First-principles data

[r2SCAN] YCu2O4 (C2/c), at 600 K: lattice thermal conductivity (a) = 8.5 W/(m K), lattice thermal conductivity (b) = 8.9 W/(m K), lattice thermal conductivity (c) = 8.6 W/(m K)
[r2SCAN] Ca2Zr7O16 (R-3), at 300 K: lattice thermal conductivity = 4.7 W/(m K), isotopically pure lattice thermal conductivity = 4.7 W/(m K), lattice thermal conductivity in 100 nm grains = 3.5 W/(m K), lattice thermal diffusivity = 1.8 mm²/s, isochoric heat capacity = 2.57 MJ/(m³ K), heat capacity weighted anharmonic linewidth percent of frequency = 2.8
[r²SCAN+U] Mg2Mn(PO4)2 (P21/c), at 600 K: lattice thermal conductivity = 2.8 W/(m K), isotopically pure lattice thermal conductivity = 2.8 W/(m K), lattice thermal conductivity in 100 nm grains = 2.4 W/(m K), lattice thermal diffusivity = 0.97 mm²/s, isochoric heat capacity = 2.84 MJ/(m³ K), heat capacity weighted anharmonic linewidth percent of frequency = 4.0
[r2SCAN] orthorhombic AgCrSnS4 (Imma), at 300 K: lattice thermal conductivity = 3.9 W/(m K), isotopically pure lattice thermal conductivity = 3.9 W/(m K), lattice thermal conductivity in 100 nm grains = 2.2 W/(m K), lattice thermal diffusivity = 2.1 mm²/s, isochoric heat capacity = 1.82 MJ/(m³ K), heat capacity weighted anharmonic linewidth percent of frequency = 1.6